Simulation summary

[PBE] ordered In0.5Al0.5Sb (space group P-4m2), +4.5% shear strain between [001] and [110] (remark: doubtful): effective mass of electrons = 0.05 m_0
[WC] Al1 Ga1 In1 P3 (space group P3m1): effective mass of electrons = 0.10 m_0
[rev-vdW-DF2] Ge1 Pb1 S2 (space group Pmc21), -1% uniaxial strain along [100]: effective mass of electrons = 0.33 m_0
[PBEsol] orthorhombic lanthanum lutetium oxide, -0.8% biaxial strain in the (010) plane: effective mass of electrons = 1.91 m_0
[GLLB-SC] TiSi2GeO8 (space group P-1) (remark: doubtful): effective mass of electrons = 2.15 m_0
[SCAN] Al2 Mg1 S2 Se2 (space group R-3m), -0.8% biaxial strain in the (0001) plane: effective mass of electrons = 0.43 m_0
[SCAN] In1 Li2 O4 Rh1 (space group P-3m1): effective mass of electrons = 0.44 m_0
[PBEsol] O8 Sc2 Ta1 V1 (space group I-4), -1.5% biaxial strain in the (001) plane: effective mass of electrons = 3.25 m_0
[PBEsol] ZrSn3O6 (space group P4/mmm): effective mass of electrons = 0.25 m_0
[r2SCAN] Al1 N3 Sc1 Y1 (space group Amm2): effective mass of electrons = 0.35 m_0
[PBEsol] Ge1 O8 Pb2 Si1 (space group P-4m2): effective mass of electrons = 0.22 m_0
[PBEsol] ordered In0.5Al0.5P (space group R3m), on the lattice of GaAlP2: effective mass of electrons = 0.33 m_0
[PW91] Se5 Te1 Zn6 (space group R3): effective mass of electrons = 0.11 m_0
[PBE+D3] lead metastannate (space group R32) (remark: doubtful): effective mass of electrons = 0.68 m_0
[vdW-DF2] ordered Al0.5In0.5N (space group Cm), +0.75% biaxial strain in the (001) plane: effective mass of electrons = 0.19 m_0
[PBE] zinc-blende gallium(III) nitride (space group F-43m), at 3 GPa: effective mass of electrons = 0.15 m_0 [lab value: GaN (zincblende, F-43m) at ambient pressure: electron mass 0.15 m_e (band edge)]